TPSS gives cubic sodium antimonide in Fm$\bar{3}$m (-0.5% uniaxial deformation along [001]) an energy relative to the unstrained cell of 0.091 meV/atom and a uniaxial stress, positive in tension of -0.056 GPa.

r²SCAN predicts that Cu$_{2}$La$_{6}$SiGeSe$_{14}$ in P3 ([1$\bar{1}$00] axis strained by -3.6%, remaining dimensions unchanged) has an energy relative to the unstrained cell of 10.94 meV/atom and a uniaxial stress, positive in tension of -3.931 GPa.

r²SCAN predicts that NbLa$_{2}$AsO$_{8}$ in I$\bar{4}$m2 ((100) biaxial strain, ε = +2%) has an energy relative to the unstrained cell of 10.07 meV/atom and a mean in-plane stress, positive in tension of 4.888 GPa.

vdW-DF3-opt2 predicts that MgCaBaTe$_{3}$ in Cmcm ((100) biaxial strain, ε$_{∥}$ = +3%, ε$_{⊥}$ = 0) has an energy relative to the unstrained cell of 10.37 meV/atom and a mean in-plane stress, positive in tension of 1.544 GPa.

GFN1-xTB (tight binding) gives Sn$_{3}$SiGe$_{4}$ in Amm2 ((100) biaxial strain, ε = -0.5%) an energy relative to the unstrained cell of 0.381 meV/atom and a mean in-plane stress, positive in tension of -0.406 GPa.

vdW-DF3-opt1 predicts that LiAgGa2Te4 in I-4 (+3.6% uniaxial strain along [110]) has an energy relative to the unstrained cell of 4.240 meV/atom and a uniaxial stress, positive in tension of 1.287 GPa.

PBEsol+D3(BJ) predicts that CsSrCO3F in P-6m2 (-0.75% biaxial strain in the (11-20) plane) has an energy relative to the unstrained cell of 0.999 meV/atom and a mean in-plane stress, positive in tension of -0.794 GPa.

PBEsol predicts that AlBN$_{2}$ in P$\bar{4}$m2 ((110) biaxial strain, ε = -0.75%) has an energy relative to the unstrained cell of 1.368 meV/atom and a mean in-plane stress, positive in tension of -3.503 GPa.

r²SCAN predicts that B$_{2}$PAs in P$\bar{4}$m2 ([100] axis strained by -3.6%, remaining dimensions unchanged) has an energy relative to the unstrained cell of 20.98 meV/atom and a uniaxial stress, positive in tension of -15.18 GPa.

PBEsol gives AlN in F-43m (-3% uniaxial strain along [110], other dimensions held) an energy relative to the unstrained cell of 12.55 meV/atom and a uniaxial stress, positive in tension of -12.98 GPa.

OFR2 predicts that Al$_{6}$PAs$_{5}$ in C222 ((001) biaxial strain, ε = +1.5%) has an energy relative to the unstrained cell of 3.387 meV/atom and a mean in-plane stress, positive in tension of 1.668 GPa.

PBEsol gives zinc oxide in P6$_{3}$mc ((11$\bar{2}$0) biaxial strain, ε$_{∥}$ = +1%, ε$_{⊥}$ = 0) an energy relative to the unstrained cell of 2.300 meV/atom and a mean in-plane stress, positive in tension of 3.070 GPa.